Computed values

[GGA-PBE] Zr3Cr3Si5Sn (space group Immm): cell volume per atom = 15.7 A^3/atom
[PET-MAD-S 1.6 (machine-learned potential)] In6GaAs7 (space group R3m): bulk modulus K = 56 GPa
[GGA-PBEsol] ordered GaP0.5Sb0.5 (space group P3m1), on the lattice of In2PSb: N(E) within ~0.2 eV of E_F = 0.094 states/eV per atom
[PBE+D3(BJ)] GaSb3SeTe5 (space group Pm), on the lattice of InSb3SeTe5 (remark: doubtful: the cells may differ in a second way, such as a distortion that only some of them made, so their differences needn't come from the stated change): theoretical band-gap energy = 0.00 eV
[PET-OMAD-S (machine-learned potential)] Al4SbP3 (space group P-43m): VRH shear modulus G = 36.72 GPa, Hill Young's modulus E_H = 94.22 GPa, elastic constant C11 = 105.7 GPa, elastic constant C12 = 55.70 GPa, elastic constant C44 = 47.53 GPa, Voigt-Reuss-Hill Poisson ratio ν_VRH = 0.283
[SevenNet-l3i5 (machine-learned potential)] ZrS2, sheet, +0.75% biaxial strain in its plane: strain energy per atom = 1.191 meV atom⁻¹, mean in-plane 2D stress (positive = tensile) = 0.633 N/m
[r²SCAN] Sr3ZrRuO7 (space group I4mm): net spin moment = 0.17 Bohr magnetons per atom
[GGA-PBEsol] VN (space group P-6m2), on the lattice of WN: frequency of the lowest Γ-point optical mode (negative values denote imaginary frequencies) = 199.4 cm⁻¹